Computed values

## CaNiCN [P4/nmm, no. 129]
MACE-MPA-0 (machine-learned potential) results
softest optical mode frequency at q = 0 (negative if unstable): 120.4 cm^-1

## Ag2S3 [Fdd2, no. 43]
DFT (r2SCAN) results
enthalpy of formation: -0.03 eV atom⁻¹

## ordered Mg0.75Hg0.25S [P-43m, no. 215]
vdW-DF-cx results
hole eff. mass (directional harmonic avg.): 0.546 m_0
G_Hill: 16.59 GPa
E_VRH: 45.25 GPa
C11: 67.33 GPa
C12: 49.31 GPa

## ordered NbNiSi0.25Ge0.75 [I4mm, no. 107]
DFT (r2SCAN) results
a-axis length: 5.097 angstrom
unit-cell edge length c: 12.99 angstrom
crystallographic density Dx: 8.391 g cm⁻³
average nearest-neighbor distance: 2.435 angstrom
shortest bond length from Ge to its first coordination sphere: 2.357 angstrom
d_max from Ge to its first coordination shell: 2.693 angstrom

## magnesium cyanamide [P63/mmc, no. 194], -3.6% axial strain along [1-100] at fixed cross-section
DFT (PBEsol) results
strain energy Es: 7.284 meV atom⁻¹
uniaxial tensile stress (negative in compression): -5.837 GPa

## Cd2SnZn2Te5 [Imm2, no. 44]
DFT (r2SCAN) results
enthalpy of formation: -0.41 eV atom⁻¹

## ordered Hf0.5Ti0.5SeTe [P3m1, no. 156]
rVV10 results
softest optical mode frequency at q = 0 (negative if unstable): 22.23 cm^-1

## Sr2MnZnO2Se2 [Cm, no. 8]
r²SCAN+rVV10 results
largest atomic spin magnetic moment: 3.884 Bohr magnetons